According to ωB97X-D3(BJ), the gas-phase oxidative insertion of Rh(Me-amd)(CO) into SiH4 to form RhH(Me-amd)(SiH3)(CO) (Me-amd: N,N'-dimethylacetamidinate) (remark: the bond is only partly broken in the product) has a ΔSr(T = 298 K, P = 1 bar) of -150.0 J/(mol K) and a ΔZPE_rxn of 8.3 kJ/mol.
According to PBE0-D3(BJ)//ωB97X-D3(BJ), the NiBr⁺ + NH2 + 2e⁻ channel in electron ionization of gas-phase NiBr(NH2) (remark: not checked against measurements; a ground state's spin is unsure) has a thermodynamic threshold (T = 0 K) of 11.90 eV.
According to ωB97M-V//ωB97X-D3(BJ), the gas-phase dissociative ionization e⁻ + GeCl3(acac) → GeCl3⁺ + acac + 2 e⁻ (acac: acetylacetonato) (remark: not checked against measurements) has a thermodynamic threshold (T = 0 K) of 11.46 eV.
At the r2SCAN + T-matrix and Boltzmann transport level, P on O's site in alpha-Al2O3 (R-3c) (charge +5, P relaxed off the site, like an interstitial beside a vacancy, no free-carrier scattering, 1e20 defects/cm³) (remark: this method missed its lab check on dopants that give free carriers; the defect's scattering is probably a little low) shows an average defect scattering rate of 2 THz phonons from the force-constant difference alone of 4.5 ns⁻¹, an average defect scattering rate of 3 THz phonons from the force-constant difference alone of 27 ns⁻¹, an average defect scattering rate of 4 THz phonons from the force-constant difference alone of 150 ns⁻¹, an average defect scattering rate of 6 THz phonons from the force-constant difference alone of 370 ns⁻¹, an average defect scattering rate of 8 THz phonons from the force-constant difference alone of 330 ns⁻¹ and an average defect scattering rate of 12 THz phonons from the force-constant difference alone of 310 ns⁻¹.
At the scalar-relativistic ωB97M-V level, an isolated He⁰–Sc⁰ atom pair (ΔE = E_pair − ΣE_atom, lowest electronic state identified) (remark: not checked against measurements) shows a potential energy of interaction with the atoms 0.25 Å apart of 700.4 eV, a potential energy of interaction with the atoms 0.3 Å apart of 479.8 eV, a potential energy of interaction with the atoms 0.35 Å apart of 336.2 eV, a potential energy of interaction with the atoms 0.4 Å apart of 240.7 eV, a potential energy of interaction with the atoms 0.45 Å apart of 176.1 eV and a potential energy of interaction with the atoms 0.5 Å apart of 131.9 eV.
At the ωB97M-V/SMD//B3LYP-D4 with no outer waters level, the ligand exchange [Zn(H2O)6]²⁺ + C4H5NO4²⁻ ⇄ [Zn(C4H5NO4)(H2O)3]⁰ + 3 H2O in aqueous medium (ligand, in any protonation state: L-aspartate) (remark: this method missed its lab check; the method's mean absolute error on like measurements is 8.1 log units) shows a log10 K_assoc at T = 25 °C of 19.0 and a standard reaction free energy ΔG° at 25 °C of -108.7 kJ/mol.
At the transition-state theory on ωB97M-V//r2SCAN+rVV10 level, the reaction [C4H9O3P]H* + MoO2Cl2 → [C4H9O3P]MoO2Cl* + HCl at a full inhibitor layer of butylphosphonic acid (bound by BuPO3H2 + OH* → PC4H10O3* + H2O; 3.3 per nm²) on amorphous HfO2 with 6.7×10¹⁴ OH/cm² (at a gas pressure of 10 Pa, in a 1.19 nm² simulation cell) (remark: not checked against measurements; an unconfirmed saddle; one patch of a glass that a learned potential made; with estimated vibrations) shows an Arrhenius activation energy referenced to the adsorbed state at 400 °C of 0.74 eV, a log10 of the rate constant from the adsorbed state in s⁻¹ at 400 °C of 7.7, a base-10 logarithm of the reverse rate coefficient in s⁻¹ at 400 °C of 10.0 and a base-10 logarithm of the reactive sticking coefficient, 400 °C of -4.4.
According to optB88-vdW on rev-vdW-DF2 geometries, an ordered monolayer of the amine C4H11N (R-NH2 → RNH2*, R = butyl) on bare (111)-oriented copper surface (3.64 molecules/nm², 1 per cell) (remark: this kind of calculation missed its lab check; such changes were mostly too negative; noisy by about 0.05 eV) has a work function shift ΔΦ on coating of -2.37 eV.
At the r2SCAN with HSE06 band edges level, Ar at an interstitial site (Ar_i) in α-silicon nitride (P31c) (best-case growth conditions for incorporation, μ_Ar = 0 eV with the elemental standard state as zero) (remark: a lower state may be missing; not checked against measurements) shows a defect formation energy ΔHD,q (q = 0, EF = EV) of 3.03 eV, a defect formation energy ΔHD,q (q = -1, EF = EV) of 9.12 eV, a defect formation energy ΔHD,q (q = -2, EF = EV) of 14.37 eV and a defect formation energy E^f for a mid-gap Fermi level of 3.03 eV.
According to RPBE on r2SCAN+rVV10 geometries, Li single atom on a free-standing 1H-MoSe2 monolayer with a single O-for-Se substitution in the top Se layer (remark: not checked against measurements) has a top-to-bottom penetration barrier (Eb) from the as-landed adsorbed state of 3.70 eV and a through-layer migration barrier for an atom landing on the lower face, relative to its landing site of 3.21 eV.
At the LAK ΔSCF on r2SCAN geometries level, a Zn atom (neighbours O at 1.98, 2.02 and 2.08 Å; H at 1.59 Å; nearest metal Ga at 2.78 Å; 1.59 Å from the defect) at an O vacancy holding two H (charge 0; as two H on metals; the missing O was bonded to 2 In, 1 Ga and 1 Zn; nearest metals Zn at 1.9 Å, In at 2.2 Å, Ga at 2.3 Å, In at 2.6 Å and Zn at 3.1 Å) in amorphous 2:1:2 indium-gallium-zinc oxide (remark: not checked against measurements; a learned potential made the glass; includes a lasting rearrangement of the glass) shows a Zn 2p binding energy relative to the average for zinc in the defect-free film of 0.72 eV.
According to ωB97M-V//ωB97X-D3(BJ), gaseous Hf(SiH3)4 (name: tetrakis(silyl)hafnium) (remark: not checked against measurements) has a vertical IE of 9.03 eV, an IE_ad (rearranged cation structure) of 6.87 eV, a vertical electron affinity of 2.02 eV, an electron affinity (adiabatic) of 2.30 eV and a vertical detachment energy of the anion of 2.49 eV.